Calculations on HSe (space group P41212) with HSE06@PBE yield a computed band gap E_g of 3.32 eV.
Calculations on HfZr2TiSe8 (space group R3m) with DFT (PBEsol) yield a density of states within about 0.4 eV of the Fermi energy of 0.415 states/eV per atom.
With revPBE, we obtain for cubic SrF2 a lowest q = 0 optical phonon frequency ν_opt (minus sign if imaginary) of 178.2 cm⁻¹.
Calculations on RuCoAl (space group I4mm) with PET-OMat-S (machine-learned potential) yield an elastic stiffness constant C44 of 144.3 GPa, a polycrystalline Poisson's ratio ν (Hill average) of 0.281, a polycrystalline longitudinal elastic wave velocity v_l of 6.114 km/s, a polycrystalline transverse sound velocity of 3.371 km/s and a θ_D^el of 478.1 K.